Within PBEsol, Ca3Bi3As2PSeS2 in P1, No. 1 is found to have a mean atomic volume of 25 Å³ per atom.